Computed values

r2SCAN run on Ca-Mg-Zn compound CaMg4Zn2 (R-3m) finished: spectral width of the hyperbolic regime = 0.00 eV, average interband ε₂ between 800 and 2500 nm = 40